Simulation summary

Hf0.5Zr0.5O2/SiO2 bilayer on (001) silicon, O atom (bonded to 2 Si at 1.59 to 1.67 Å with an angle of 139°; 3.5 Å from the defect's centre; 0.8 Å into the amorphous SiO2 from the Si/SiO2 interface at the channel's lower face) at a Si dangling bond (backed by three Si) (charge -1; 0.4 Å into the Si from the Si/SiO2 interface at the channel's lower face) in a stack by PBEsol ΔSCF on HSE06 geometries (remark: atoms' shifts narrowly missed their lab check; one small model of the interface) => core-level O 1s binding-energy shift (relative to the same atom without the defect) -0.40 eV, initial-state part of the O 1s shift (relative to the same atom without the defect) -0.38 eV, final-state (screening) part of the O 1s shift (relative to the same atom without the defect) -0.02 eV
amorphous phase of In-Ga-Zn-O with 2:1:1 cation stoichiometry, 18 Ga atoms, sample 1, generated by quenching, no defect introduced by r²SCAN with semicore states (remark: such values missed their lab check; a learned potential made the glass) => mean size of the quadrupole coupling C_Q of ⁷¹Ga (over all) 17.9 MHz, mean size of the quadrupole coupling C_Q of ⁷¹Ga (over the 11 bonded to 4 O) 18.3 MHz, mean size of the quadrupole coupling C_Q of ⁷¹Ga (over the 6 bonded to 5 O) 18.7 MHz
amorphous phase of In-Ga-Zn-O with 1:2:1 cation stoichiometry, Ga atom (neighbours O at 1.84, 1.89, 1.94, 2.04 and 2.04 Å; nearest metal Zn at 2.83 Å; 4.02 Å from the defect) at an O vacancy holding one H (charge 0; as H on metal; the missing O was bonded to 2 Ga and 1 Zn; nearest metals Ga at 1.6 Å, Zn at 2.1 Å, Ga at 2.3 Å, Ga at 3.1 Å and Zn at 3.1 Å) by r²SCAN (remark: a learned potential made the glass; this form is never the stable one in HSE06) => net s spin on the atom (in its PAW sphere) 0.001 electrons, net p spin on the atom (in its PAW sphere) 0.002 electrons, net d spin on the atom (in its PAW sphere) 0.001 electrons
HfSiO4 (I41/amd), titanium at the hafnium position paired with the hydrogen interstitial, charge +1, C1 symmetry, local vibrational mode: the highest of 4, mainly a stretch of O-H by r²SCAN (remark: the neighbours' giving way would lower it by roughly 3%) => anharmonic fundamental wavenumber (along this mode alone) 3132 cm-1, anharmonic first-overtone wavenumber 6003 cm-1, anharmonic fundamental wavenumber (with D in place of H) 2328 cm-1, anharmonic H/D wavenumber ratio 1.345, anharmonic change of the wavenumber (from the harmonic one) -7.0 %
clean strained Si(001)-(2×1), ε∥ = −1.5%, reaction Al (adatom) + Si (top layer) → Al (top layer) + Si (adatom) (an adatom's exchange into the top layer), A = 2.29 nm² per surface cell by RPBE//r²SCAN+rVV10 (remark: not checked against measurements; a lower path may exist) => activation barrier 1.43 eV, reverse barrier (from an intermediate) 1.02 eV
H2S adsorbed on bare amorphous HfO2, coverage 0.84 per nm², intact by r²SCAN+rVV10 (remark: one small patch, and a learned potential made the glass; at best metastable, as a reacted form is lower in r2SCAN+rVV10) => net Bader charge on the adsorbate 0.03 e, vacuum level shift on adsorption -0.13 eV
vapor-phase ligand metathesis of SnCl4 with SiH2I2 giving SnCl3I and SiH2ClI by transition-state theory with Eckart tunneling on CCSD(T)//ωB97X-D3(BJ) (remark: not checked against measurements; its basis overbinds saddles with such heavy atoms, so the barrier is probably too low) => log10 of the rate constant in cm³ molecule⁻¹ s⁻¹ (100 °C, high-pressure limit) -29.3, log10 of the rate constant in cm³ molecule⁻¹ s⁻¹ (200 °C, high-pressure limit) -26.3, log10 of the rate constant in cm³ molecule⁻¹ s⁻¹ (300 °C, high-pressure limit) -24.3, log10 of the rate constant in cm³ molecule⁻¹ s⁻¹ (400 °C, high-pressure limit) -22.8
NiAl (Pm-3m), off-center C_Ni by RPBE + defect scattering theory (remark: not checked against measurements) => residual resistivity in the dilute limit 12.9 μΩ cm per at.%
dissociation of adsorbed AlH2(CH3) into AlH(CH3)* and H* on Al-terminated θ-CuAl2(001) by harmonic transition-state theory on r²SCAN+rVV10//rev-vdW-DF2 (remark: the same calculation in rev-vdW-DF2 missed its lab check on barriers) => log10 of the forward rate constant in s⁻¹ (200 °C) 7.9, log10 of the forward rate constant in s⁻¹ (300 °C) 8.9, log10 of the forward rate constant in s⁻¹ (400 °C) 9.5, log10 of the backward rate constant in s⁻¹ (300 °C, per site at unit coverages) 11.7, log10 of the reaction probability per collision from the gas (300 °C) 0.0
gas-phase reaction SiH3(NCO) → SiH2 + HNCO by PBE0-D3(BJ) (remark: not checked against measurements) => reaction enthalpy at 298 K 316.4 kJ/mol, reaction entropy at 298 K and 1 bar 142 J/(mol K)
dissociation of adsorbed MoF2 into adsorbed MoF and F on O-precovered Mo(110) (6.2 O atoms per nm²), in-plane cell area 1.12 nm² by harmonic transition-state theory on optB88-vdW//rev-vdW-DF2 (remark: the same calculation in rev-vdW-DF2 missed its lab check on clean surfaces' barriers; the layer rearranges into a higher form than its reference, and a lower one may exist) => log10 of the forward rate constant in s⁻¹ (200 °C) 8.0, log10 of the forward rate constant in s⁻¹ (300 °C) 8.9, log10 of the forward rate constant in s⁻¹ (400 °C) 9.5, log10 of the backward rate constant in s⁻¹ (300 °C, per site at unit coverages) 8.8
P in place of one Al atom 4.1 Å below the Al/Co-terminated CoAl(110) surface by rev-vdW-DF2 (remark: this method missed its lab check on pure metals) => substitution energy (P taken from gaseous PH3 minus 3/2 H2, Al returned to solid Al) 0.16 eV
gas-phase reaction AlBr2Cl → AlBrCl + Br by ωB97M(2)//PBE0-D3(BJ) (remark: not checked against measurements) => reaction enthalpy at 298 K 410.0 kJ/mol
bare α-Al2O3(0001), ordered monolayer of the amine C8H19N (R-NH2 → RNH2*, R = octyl), 5.11 molecules per nm², 1 per cell by rev-vdW-DF2 (remark: not checked against measurements) => reaction energy per molecule (from the uncoated surface and the gas, negative if favourable) -2.03 eV, reaction energy per area (from the uncoated surface and the gas, negative if favourable) -10.4 eV/nm²
gaseous Sc(MeCp)3⁻, doublet, anion of: tris(methylcyclopentadienyl)scandium by ωB97X-D3(BJ) => zero-point energy 9.105 eV
gas-phase reaction SnMe(NMe2)3 + H2O → Sn(NMe2)3(OH) + CH4 by CCSD(T)//PBE0-D3(BJ) (remark: not checked against measurements; the barrier from the reactants' complex may be much higher) => activation enthalpy at 298 K (one step, from separated reactants) 137.0 kJ/mol